AlB4N5 (I-4m2)
functional: PET-OMAD-S (machine-learned potential)
enthalpy of formation: -1.21 eV atom⁻¹